Simulation summary

in-layer N interstitial defect in free-standing ML 2H-MoS2 / r2SCAN+rVV10 + SOC (remark: the same atoms are lower as another defect; such values missed their lab check) / E(+/0) - E_VBM: 0.00 eV / E_CBM - E(+/0): 1.73 eV / position of the +1/0 defect transition level relative to E_vac: -6.13 eV / E(0/−) - E_VBM: 1.37 eV / E_CBM - E(0/−): 0.36 eV / position of the 0/-1 defect transition level relative to E_vac: -4.76 eV
cubic Dy2O3, As_i / DD-RSH-CAM (remark: a lower state may be missing; an unsure finite-size correction; the host's gap may be too wide; this method missed its lab check; 4f levels left out) / E(5+/3+) - E_VBM: 1.94 eV / E_CBM - E(5+/3+): 4.80 eV
hexagonal GaN, V_N, net magnetization 0 μB (q = +1), 1 μB (q = 0) / HSE06 hybrid DFT / E(+/0) - E_VBM: 3.10 eV / E_CBM - E(+/0): 0.11 eV
4H-SiC (P63mc), Sc on Si's site, in its lowest form at each charge / HSE06 hybrid DFT (remark: not checked against measurements) / E(0/−) - E_VBM: 0.49 eV / pressure coefficient of the (0/-1) transition level relative to the valence band maximum: 4 meV/GPa / pressure coefficient of the (0/-1) transition level relative to the conduction band, as depth below the CBM: -2 meV/GPa; vs experimental value: SiC (6H, P63mc): defect level above the valence band = 0.24 eV (for Sc, acceptor, first of two levels, thermal ionisation energy)
cuprite (Cu2O), Ni_Cu / G0W0@r2SCAN + r2SCAN relaxation energies (remark: spin-orbit coupling matters here, and is left out; less sure for a partly filled d or f shell; a doubtful quasiparticle; not converged with the cell's size; not checked against measurements) / E(0/−) - E_VBM: 1.40 eV
tetragonal PbTiO3, Cr_Ti / DD-RSH-CAM (remark: less sure for a partly filled d or f shell; this method missed its lab check) / E(0/−) - E_VBM: 0.60 eV / E_CBM - E(0/−): 3.28 eV
MgO (Fm-3m), interstitial H next to interstitial H, in its lowest form at each charge / HSE06 hybrid DFT (remark: the pair may not be bound; not checked against measurements) / E(0/2−) - E_VBM: 6.06 eV / pressure coefficient of the (0/-2) transition level relative to the valence band maximum: 33 meV/GPa / pressure coefficient of the (0/-2) transition level relative to the conduction band, as depth below the CBM: 32 meV/GPa
BN (F-43m), P on B's site / r2SCAN with HSE06 band edges (remark: the host's gap may be too narrow) / E(+/0) - E_VBM: 4.59 eV / E_CBM - E(+/0): 1.20 eV
Se replacing one Ge atom in isolated 1L puckered GeSe / r2SCAN+rVV10 + SOC (remark: the same atoms are lower as another defect; such values missed their lab check) / E(+/0) - E_VBM: -0.24 eV / E_CBM - E(+/0): 1.81 eV / position of the +1/0 defect transition level relative to E_vac: -5.21 eV / E(0/−) - E_VBM: 0.74 eV / E_CBM - E(0/−): 0.82 eV / position of the 0/-1 defect transition level relative to E_vac: -4.23 eV
ordered GeSe0.75S0.25 (P-1), Cl_S, chemically ordered alloy / DD-RSH-CAM + a hydrogenic model with r2SCAN's band mass (remark: this method missed its lab check) / E(+/0) - E_VBM: 1.40 eV / E_CBM - E(+/0): 0.01 eV
wurtzite BeO (P6_3mc), Mo_i / DD-RSH-CAM (remark: a lower state may be missing; less sure for a partly filled d or f shell; the host's gap may be too wide; the guest may have taken a host atom's site; this method missed its lab check) / E(4+/3+) - E_VBM: 2.41 eV / E_CBM - E(4+/3+): 9.26 eV
low quartz (SiO2), Cr_Si, total spin moment of 3 μB in the -1 charge state and 4 μB in the -2 charge state, with a metastable structure in the -2 charge state / r2SCAN meta-GGA (remark: one charge would lose its carrier to a band; this method missed its lab check) / E(−/2−) - E_VBM: 6.65 eV / E_CBM - E(−/2−): -0.04 eV
zincblende InP, Cd_In / DD-RSH-CAM + a hydrogenic model with r2SCAN's band mass (remark: this method missed its lab check) / E(0/−) - E_VBM: 0.04 eV / E_CBM - E(0/−): 1.41 eV; vs experimental value: InP (F-43m): defect level above the valence band = 0.057 eV (for Cd, acceptor)
2H-WSe2 (P6_3/mmc), Bi_W / HSE06 hybrid DFT (remark: spin-orbit coupling matters here, and is left out; a lower state may be missing; this method missed its lab check) / E(0/−) - E_VBM: 0.54 eV / E_CBM - E(0/−): 0.97 eV
ordered Ga0.125Al0.875N (Cm), Zn_i, chemically ordered alloy / G0W0@r2SCAN + r2SCAN relaxation energies (remark: a lower state may be missing; the host's gap may be too narrow; not converged with the cell's size; not checked against measurements) / E(2+/0) - E_VBM: 4.07 eV
rutile TiO2, Mo_i / G0W0@r2SCAN + r2SCAN relaxation energies (remark: a lower state may be missing; the guest may have taken a host atom's site; less sure for a partly filled d or f shell; an unsure finite-size correction; the host's gap is unsure; not converged with the cell's size; not checked against measurements) / E(6+/5+) - E_VBM: 2.40 eV